DFT results

1. 4H-carborundum, Mg-for-Si substitution next to a B-for-Si substitution, 4H polytype, charge -2, spin 1/2, on the quasi-cubic site of Si and the quasi-cubic site of Si, about C1 symmetry, nucleus: Si with 4 C at 1.87 to 1.90 Å, 4.36 Å from the atom with the most spin: r2SCAN on HSE06 geometries (remark: the isotropic part lacks core polarization) ²⁹Si a$_{iso}$ -12.7 MHz, A$_{dip}$(²⁹Si) (A∥ = A$_{iso}$ + 2A_dip) -2.58 MHz
2. elemental silicon-I, interstitial Co atom next to a substitutional Zn dopant, charge 0, spin 1/2, about Cs symmetry, nucleus: Si with 4 Si at 2.36 to 2.39 Å and 1 Co at 2.81 Å, 2.81 Å from the atom with the most spin, mean of 2 alike: PBEsol on HSE06 geometries (remark: the ground state is unsure; may be spin-contaminated; the isotropic part lacks core polarization) ²⁹Si a$_{iso}$ -17.7 MHz, A$_{dip}$(²⁹Si) (A∥ = A$_{iso}$ + 2A_dip) 1.73 MHz